PdPtCu2O4 (P2/m) / DFT-PBEsol / density of states within about 0.4 eV of the Fermi level: 0.775 states/eV per atom / energy of mixing from PtCuO2 and PdCuO2 in the R-3m structure: -2.386 meV/atom